[r2SCAN meta-GGA] HgSb2 (No. 164): energy below which phonons contribute half of the electrical resistivity at 77 K = 5.2 meV
[PBEsol + SOC] HfMoP (No. 189): energy below which phonons contribute half of the electrical resistivity at 77 K = 16 meV
[PBEsol + SOC] TaB2 (I41/amd): energy below which phonons contribute half of the electrical resistivity at 77 K = 17 meV
[r2SCAN meta-GGA] orthorhombic Y3Ge5: energy below which phonons contribute half of the electrical resistivity at 77 K = 8.3 meV
[PBEsol + SOC] CaAu5 (F-43m): energy below which phonons contribute half of the electrical resistivity at 77 K = 4.3 meV
[r2SCAN meta-GGA] NdIrGe (No. 62): energy below which phonons contribute half of the electrical resistivity at 77 K = 9.3 meV
[PBEsol + SOC] Sr2Pb3 (No. 127): energy below which phonons contribute half of the electrical resistivity at 77 K = 4.5 meV
[r2SCAN meta-GGA] Ca2NiGa (R3m): energy below which phonons contribute half of the electrical resistivity at 77 K = 8.3 meV
[r2SCAN meta-GGA] HfZr2B6 (P6/mmm): energy below which phonons contribute half of the electrical resistivity at 77 K = 25 meV
[r2SCAN meta-GGA] full-Heusler Ni2HfSn (No. 225): energy below which phonons contribute half of the electrical resistivity at 77 K = 8.7 meV
[r2SCAN meta-GGA] Ni2TaAl (Fm-3m): energy below which phonons contribute half of the electrical resistivity at 77 K = 7.2 meV
[r2SCAN meta-GGA] Ba3Al2Ge2 (No. 71): energy below which phonons contribute half of the electrical resistivity at 77 K = 11 meV
[r2SCAN meta-GGA] Tm2NiSn6 (No. 65): energy below which phonons contribute half of the electrical resistivity at 77 K = 11 meV
[r2SCAN meta-GGA] Ca3Al2Si2 (No. 71): energy below which phonons contribute half of the electrical resistivity at 77 K = 16 meV
[r2SCAN meta-GGA] Ti3GaN (No. 63): energy below which phonons contribute half of the electrical resistivity at 77 K = 21 meV
[PBEsol + SOC] Ca2IrPdZn (Imm2): energy below which phonons contribute half of the electrical resistivity at 77 K = 11 meV
[r2SCAN meta-GGA] DyAu2Si2 (No. 139): energy below which phonons contribute half of the electrical resistivity at 77 K = 8.6 meV
[r2SCAN meta-GGA] Sc5MgZn6 (No. 71): energy below which phonons contribute half of the electrical resistivity at 77 K = 10 meV
[r2SCAN meta-GGA] RhSn (P213): energy below which phonons contribute half of the electrical resistivity at 77 K = 13 meV
[r2SCAN meta-GGA] YNi2Si2 (No. 139): energy below which phonons contribute half of the electrical resistivity at 77 K = 17 meV
[r2SCAN meta-GGA] ZnAl (No. 166): energy below which phonons contribute half of the electrical resistivity at 77 K = 12 meV
[r2SCAN meta-GGA] Pr3NiGa10 (Pmmm): energy below which phonons contribute half of the electrical resistivity at 77 K = 9.8 meV
[r2SCAN meta-GGA] Ti2ZnGa3 (No. 65): energy below which phonons contribute half of the electrical resistivity at 77 K = 19 meV
[r2SCAN meta-GGA] SrAu3Ge (P4/nmm): energy below which phonons contribute half of the electrical resistivity at 77 K = 3.0 meV